DFT results

| crystal | space group | observed | functional | shear modulus G [GPa] | modulus of elasticity [GPa] |
|---|---|---|---|---|---|
| Rb₁₀Cu₂Cd₃Sn₃Sb₂ | Cmcm | - | r²SCAN | 7 | 18 |
| HoCr₆Ge₄C | R3̄m | - | r²SCAN | 78 | 184 |
| Be₄Pd₂Se₅S | P4̄m2 | - | r²SCAN | 31 | 84 |
| Cs₃YBiSb (cesium yttrium bismuth antimonide) | Pccm | - | r²SCAN | 6 | 15 |
| SrLa2B15H2 | I4/mmm | - | GGA-PBEsol | 100 | 238 |
| Ba2Ge4Te3Se7 | F-43m | - | r2SCAN+rVV10 | 15 | 37 |
| HfTa3C2N2 | P4/mmm | - | GGA-PBEsol | 198 | 495 |
| sodium aluminate (NaAlO₂) | P2₁/c | - | GGA-PBEsol | 29 | 77 |
| LiFe₂Rh₂IrO₈ | P4₃2₁2 | - | r2SCAN+U | 59 | 159 |
| TlAgGeTe₃ | P4/mcc | - | r²SCAN | 7 | 19 |
| Sr6Nb7O21 | R-3 | - | r2SCAN+rVV10 | 101 | 260 |
| Sb₂Te₂S | R3m | - | r2SCAN+rVV10 | 13 | 33 |
| ZrTaAsS | P3m1 | - | r2SCAN+rVV10 | 100 | 250 |
| Ta₄CoSi (tantalum cobalt silicide) | P4/nbm | - | r²SCAN | 131 | 328 |
| intermetallic SrGaSn | P6₃mc | - | LDA | 32 | 79 |
| Cu₂TiO₄ (copper titanium oxide) | I4₁/amd | - | r2SCAN+U | 49 | 128 |
| Nb4SeS3 | P-6m2 | - | r²SCAN | 99 | 250 |
| Au4Cd3Zn | Cmmm | - | r²SCAN | 23 | 66 |
| KNa₂As (potassium sodium arsenide) | Fm3̄m | - | r2SCAN+rVV10 | 17 | 42 |
| BaCr₂VO₆ (barium chromium vanadium oxide) | C2/m | - | r2SCAN+U | 38 | 104 |
| NaCuAl₂Te₄ (sodium copper aluminum telluride) | Pmn2₁ | - | r2SCAN+rVV10 | 13 | 35 |
| niobium diboride (NbB₂) | R3̄m | NbB2 (P6/mmm): Young's modulus = 637.43 GPa (293 K) | r²SCAN | 222 | 525 |
| intermetallic SrSn₂Bi | P4/mmm | - | r²SCAN | 17 | 44 |
| Co₄Ga₂O₉ (cobalt gallium oxide) | P3̄c1 | - | r²SCAN | 138 | 353 |